First-principles data

SevenNet-l3i5 (machine-learned potential) gives CaCuFeGe2 [I-4m2, No. 119] (+1.2% biaxial strain parallel to (001)) (remark: not the ground state) a cell volume per atom of 18 Å³ per atom.
DFT-r2SCAN gives In4AlAsSb4 [R3m, No. 160] (-0.5% biaxial strain parallel to (0001)) an a-axis length of 4.503 Å, a lattice parameter c of 55.41 Å, a volumetric mass density of 5.367 g/cc, an average nearest-neighbor distance of 2.713 Å, a smallest first-neighbour distance of arsenic of 2.459 Å and a largest As–ligand distance in the first coordination shell of 2.720 Å.
N12-SX gives MgSnSe2 [P4/nmm, No. 129] an optical reflectivity at a wavelength of 589 nm of 47.64 %, a refractive index at a wavelength of 589 nm of 4.410, a refractive index at a wavelength of 193 nm of 1.593 and an optical constant k at λ = 193 nm of 1.799.
DFT-HSE06 predicts that Al5Ga3N8 [C222, No. 21] has an a-axis length of 5.800 Å, a cell length b of 8.217 Å, a lattice parameter c of 5.801 Å, a volumetric mass density of 5.479 g/cc, an average nearest-neighbor distance of 2.025 Å and a smallest first-neighbour distance of gallium of 2.046 Å.
PET-MAD-S 1.6 (machine-learned potential) gives Rb2SrZn2S4 [C2/m, No. 12] (at the lattice parameters of Cs2SrZn2S4) a GH of 11.52 GPa, a Young's modulus (Voigt–Reuss–Hill average) of 28.52 GPa, a Hill-averaged Poisson ratio of 0.238, a longitudinal wave speed cL in a polycrystal of 3.146 km s⁻¹, an aggregate shear-wave velocity VS of 1.845 km s⁻¹ and a Debye temperature ΘD from the average sound velocity of 200.1 K.
r2SCAN+rVV10 predicts that C6H18Cr2N12 [R-3, No. 148] (uniaxial ε_[1-100] = +1.6%, ε⊥ = 0) has an electron band mass of 3.88 mₑ.
DFT-PBEsol predicts that Mn2CrGeS6 [R3, No. 146] (remark: without LO-TO splitting) has a highest-frequency Γ mode without LO–TO splitting of 369 1/cm.
DFT-PBEsol predicts that CuCoSnSe4 [Imma, No. 74] (+2% biaxial strain parallel to (001)) has a DOS near EF (about ±0.4 eV) of 0.405 states/eV per atom, a strain energy per atom of 5.486 meV/atom and an average of the two in-plane principal stresses (tension taken as positive) of 2.098 GPa.